| Compound | Case | Method | Remark | O K-edge onset energy (σ = 0.25 Mb) [eV] | Spectral centroid E$_{c}$ of the oxygen K-edge absorption in the range 528 to 548 eV [eV] | Location of the 1st of 2 maxima in the O K-edge absorption cross-section [eV] | O K-edge XAS peak position (peak 2 of 2) [eV] |
|---|---|---|---|---|---|---|---|
| low-density amorphous InGaZnO$_{4}$ (5.24 g/cm³) | O atom (of a hydroxyl; neighbours In at 2.14 Å (which has 5 O), In at 2.16 Å (5 O), Zn at 2.26 Å (5 O); H at 0.984 Å; 0.98 Å from the defect) at interstitial H (charge +1; as a hydroxyl; nearest metals In at 2.6 Å, Zn at 2.6 Å, Ga at 2.7 Å, In at 2.8 Å and Zn at 2.8 Å), 1 eV broadening, energy scale calibrated to ZnO's measured peak | LAK with a full core hole on r2SCAN geometries | such values missed their lab check; a learned potential made the glass | 533.63 | 539.26 | 535.4 | 538.6 |